| formula | system | theory | remark | infrared intensity (per cell, summed over both in-plane directions) [km/mol] |
|---|---|---|---|---|
| α-cristobalite SiO2(101) with 4.9 single silanols per nm² | band of the Si-O stretch of O bonded to Hf and Si (mixed with the Hf-O stretch of O bonded to Hf and Si; one mode per cell) at the reacting site before the step O-Hf(OMe)3* + H2S → O-Hf(OMe)2(SH)* + MeOH (earlier: Hf(OMe)4 monomer binds at O-H and loses OMe as MeOH), 1.6 nm² cell | PBEsol | not checked against measurements; rough, from few k-points | 180 |